We ran GGA-PBEsol on a 5-atom Cu cluster on β-Si3N4(10-10) with 4.5 NH2 and 4.5 NH per nm² (unreacted with the surface) (remark: the same calculation in r2SCAN+rVV10 missed its lab check) and found that its energy of the heaped or upright form less the flat-lying form is -0.22 eV.
We ran GGA-PBEsol on a 2-atom Cu cluster on TiN(111), with a full layer of O in the places of the next N, and H on one O in three (no chemical reaction with the support) (remark: the same calculation in r2SCAN+rVV10 missed its lab check; an idealized termination) and found that its energy of the heaped or upright form less the flat-lying form is -0.17 eV.
We ran rev-vdW-DF2 on Co_3 cluster supported on a MoSe$_2$ monolayer (no chemical reaction with the support) (remark: the same calculation in r2SCAN+rVV10 missed its lab check; rests on an intact structure that is metastable against reacting with the surface; the flat form isn't level) and found that its energy of the heaped or upright form less the flat-lying form is -0.11 eV.
We ran GGA-PBEsol on W3 adsorbed on NH$_2$-terminated α-cristobalite SiO$_2$(101) with 4.9 groups per nm² (no chemical reaction with the support) (remark: the same calculation in r2SCAN+rVV10 missed its lab check; may include a change of the surface itself; rests on an intact structure that is metastable against reacting with the surface; the surface is metastable, as it has a lower form) and found that its energy of the heaped or upright form less the flat-lying form is -0.76 eV.
When 6-atom Cu nucleus on an Ag(111) substrate (no chemical reaction with the support) is calculated with r²SCAN+rVV10 (remark: this method missed its lab check), the energy of the heaped or upright form less the flat-lying form is 0.12 eV.
When a cluster of 3 Cu atoms on Si$_{0.5}$Ge$_{0.5}$(100)-2×1 whose dimer atoms are all singly H-terminated (no chemical reaction with the support) is calculated with GGA-PBEsol (remark: the same calculation in r2SCAN+rVV10 missed its lab check; rests on an intact structure that is metastable against reacting with the surface; the flat form isn't level), the energy of the heaped or upright form less the flat-lying form is 0.51 eV.
We ran GGA-PBEsol on Au_5 cluster on the clean GaN(10$\bar{1}$0) surface (no chemical reaction with the support) (remark: the same calculation in r2SCAN+rVV10 missed its lab check; a larger cell may hold a lower, longer shape; the flat form isn't level) and found that its energy of the heaped or upright form less the flat-lying form is -0.49 eV.
When Zn_4 cluster supported on a WSe$_2$ monolayer (no chemical reaction with the support) is calculated with GGA-PBEsol (remark: the same calculation in r2SCAN+rVV10 missed its lab check), the energy of the heaped or upright form less the flat-lying form is -0.22 eV.
We ran GGA-PBEsol on a 5-atom Ni cluster on bare α-Al2O3(0001) (unreacted with the surface) (remark: the same calculation in r2SCAN+rVV10 missed its lab check; the flat form isn't level) and found that its energy of the heaped or upright form less the flat-lying form is 0.48 eV.
When a cluster of 5 Ti atoms on the clean β-Mo$_2$N(001) surface (no chemical reaction with the support) is calculated with RPBE (remark: the same calculation in r2SCAN+rVV10 missed its lab check; rests on an intact structure that is metastable against reacting with the surface), the energy of the heaped or upright form less the flat-lying form is 0.52 eV.
When a 6-atom Pt cluster on Ru(0001) (unreacted with the surface) is calculated with GGA-PBEsol (remark: the same calculation in r2SCAN+rVV10 missed its lab check; a larger cell may hold a lower, longer shape), the energy of the heaped or upright form less the flat-lying form is 1.50 eV.
When a 6-atom Co cluster on Pt(111) (unreacted with the surface) is calculated with r²SCAN+rVV10 (remark: this method missed its lab check; includes a change of the slab's own moment), the energy of the heaped or upright form less the flat-lying form is 0.76 eV.
When W_6 cluster on the clean MgO(100) surface (no chemical reaction with the support) is calculated with r²SCAN+rVV10 (remark: this method missed its lab check; the flat form isn't level), the energy of the heaped or upright form less the flat-lying form is -2.18 eV.
We ran rev-vdW-DF2 on Cu_3 cluster supported on a WS$_2$ monolayer (no chemical reaction with the support) (remark: the same calculation in r2SCAN+rVV10 missed its lab check) and found that its energy of the heaped or upright form less the flat-lying form is -0.16 eV.
When 3-atom In nucleus on a Mo(110) substrate (no chemical reaction with the support) is calculated with r²SCAN+rVV10 (remark: this method missed its lab check), the energy of the heaped or upright form less the flat-lying form is 1.41 eV.
We ran r²SCAN+rVV10 on Pt6 cluster on freestanding monolayer MoS$_2$ with one in 16 top S atoms missing (no chemical reaction with the support) (remark: this method missed its lab check; the flat form isn't level) and found that its energy of the heaped or upright form less the flat-lying form is -2.07 eV.
When Co_3 on fully CH$_3$-terminated Si(111) (one CH$_3$ on each top Si atom) (no chemical reaction with the support) is calculated with rev-vdW-DF2 (remark: the same calculation in r2SCAN+rVV10 missed its lab check; may include a change of the surface itself; an atom lies within the surface; the flat form isn't level), the energy of the heaped or upright form less the flat-lying form is 2.35 eV.
When Au_6 on clean tetragonal W$_2$N(001) (β-Mo$_2$N structure) (no chemical reaction with the support) is calculated with RPBE (remark: the same calculation in r2SCAN+rVV10 missed its lab check; the surface is metastable, as it has a lower form; the flat form isn't level), the energy of the heaped or upright form less the flat-lying form is 1.22 eV.
When a 2-atom Ir cluster on bare AlN(10-10) (unreacted with the surface) is calculated with r²SCAN+rVV10 (remark: this method missed its lab check), the energy of the heaped or upright form less the flat-lying form is 1.63 eV.
When Mg_6 cluster on bare TaN(100) with a distorted cubic structure of the substrate (no chemical reaction with the support) is calculated with GGA-PBEsol (remark: the same calculation in r2SCAN+rVV10 missed its lab check; a larger cell may hold a lower, longer shape; the heaped form may be barely stable, or a saddle; a soft, vacancy-free slab, unlike the real crystal), the energy of the heaped or upright form less the flat-lying form is 1.03 eV.
When 6-atom Al nucleus on a Cu(100) substrate (no chemical reaction with the support) is calculated with GGA-PBEsol (remark: the same calculation in r2SCAN+rVV10 missed its lab check; a larger cell may hold a lower, longer shape), the energy of the heaped or upright form less the flat-lying form is 0.70 eV.
When Co_4 on clean monoclinic HfO$_2$($\bar{1}$11) (no chemical reaction with the support) is calculated with HSE06+D3(BJ)//r²SCAN+rVV10 (remark: the same calculation in r2SCAN+rVV10 missed its lab check; the program warned about an electronic state), the energy of the heaped or upright form less the flat-lying form is 0.50 eV.
When a 3-atom Ag cluster on bare wurtzite ZnO(10-10) (unreacted with the surface) is calculated with rev-vdW-DF2 (remark: the same calculation in r2SCAN+rVV10 missed its lab check), the energy of the heaped or upright form less the flat-lying form is 0.24 eV.
We ran rev-vdW-DF2 on the Ru_4 cluster on a 1T-PtSe$_2$ monolayer (no chemical reaction with the support) (remark: the same calculation in r2SCAN+rVV10 missed its lab check; rests on an intact structure that is metastable against reacting with the surface) and found that its energy of the heaped or upright form less the flat-lying form is -0.65 eV.